{"compound": "Ga5P2As2Sb", "space_group": "I-4m2", "method": "PBEsol", "density [g/cm³]": 4.997, "mean distance to the nearest neighbour [Å]": 2.428, "lattice constant a [Å]": 4.005, "lattice constant c [Å]": 28.27, "mean distance from the Ga site to its 4 nearest neighbours [Å]": 2.453}
{"compound": "SnVSr₂S₆", "space_group": "No. 164", "system": "at 4.5 GPa", "method": "PBE", "magnetic moment [μB per atom]": 0.10}
{"compound": "MoHf₂CN₂", "space_group": "No. 156", "method": "LAK", "density of states within about 0.2 eV of the Fermi level [states/eV per atom]": 0.350}
{"compound": "B2 RuAl", "space_group": "No. 221", "method": "PBE", "bulk modulus [GPa]": 203, "measured": "bulk modulus = 208 GPa"}